- single Ta atom adsorbed on Cu(110) at a biaxial strain of −3%: r²SCAN+rVV10 distance to the nearest Cu atom (at the easiest hop's saddle) 2.43 Å, height above the clean surface's outermost atom (at the easiest hop's saddle) 1.08 Å, Bader charge (at the easiest hop's saddle) 0.80 e, magnitude of its Hirshfeld spin moment (at the easiest hop's saddle) 0.65 μB